Simulation summary

We ran r²SCAN on the rubidium sodium beryllium chloride RbNaBeCl4 (space group #11) and found that its r2SCAN gap without SOC is 6.17 eV.
When Ba3Ir(CN)3 (space group #176) is calculated with r²SCAN, the r2SCAN gap without SOC is 0.69 eV.